Computed values

- bare anatase TiO2(101), surface Ti atom (bonded to 5 O, and to I of the adsorbate; 0.8 Å below the adsorbate-free surface's top heavy atom; one of 2 alike) beside intact adsorbed SiH2I2, coverage 0.86 per nm²: PBEsol ΔSCF on r2SCAN+rVV10 geometries (remark: its lab check passed, but had no case like this; at best metastable, as a reacted form is lower; less sure for a transition metal in a compound) Ti 2p3/2 binding energy shift relative to the substrate peak -0.14 eV
- clean (001) face of TiSi2 in the C54 structure, surface Ti atom (bonded to 8 Si, and to F of the adsorbate; 0.1 Å above the adsorbate-free surface's top heavy atom) beside reacted SiMe3F (split into C3H9Si (on Si and Ti) and F (on Ti)), at a coverage of 0.64/nm²: r2SCAN ΔSCF on r2SCAN+rVV10 geometries (remark: its lab check passed, but had no case like this; the thin slab distorts; the surface is metastable, as it has a lower form; other products may be lower) Ti 2p3/2 binding energy shift relative to the substrate peak 1.16 eV, initial-state Ti 2p3/2 chemical shift referenced to the substrate signal 1.39 eV, Ti 2p3/2 core-level shift from the substrate line (final-state part only) -0.23 eV
- bare (100) face of TiN, surface Ti atom (bonded to 5 N, and to Cl of the adsorbate; 0.1 Å above the adsorbate-free surface's top heavy atom) beside the adsorbed product of the step TiCl4 → TiCl3* + Cl*, at a coverage of 0.86/nm²: PBEsol ΔSCF on r2SCAN+rVV10 geometries (remark: its lab check passed, but had no case like this; not fully relaxed in its magnetic state; the product may have lower forms) Ti 2p3/2 binding energy shift relative to the substrate peak 0.49 eV